r2SCAN+D3(BJ) gives HfS2SnTe2 in P3m1, #156 a volume of 27.4 Å³ per atom.
HSE06 gives MgScTi in P4/nmm a volume of 21.2 Å³ per atom.